1. BSb (boron antimonide), thin film exposing the (110) face, roughly 8 angstroms thick: HSE06 CBM depth below vacuum 4.3 eV
2. CdTeMoO₆ in P-42₁m, 2D form, 2-layer: LDA CBM depth below vacuum 5.3 eV